Calculated properties

Task: estimate the r2SCAN+rVV10 result for a free-standing (101)-cut membrane of rutile-structured TiO2 (P42/mnm) comprising 6 cationic layers (2×1 cell, with 1 NH3 taken up on each face per 50 Å² cell) (remark: not checked against measurements).
Answer: surface stress f along the 9.17 Å cell axis (f > 0 for tension) 0.31 N/m, surface stress perpendicular to the 9.17 Å cell edge (tensile positive) 0.02 N/m and magnitude of the surface stress fxy (x along the 9.17 Å cell edge) 0.08 N/m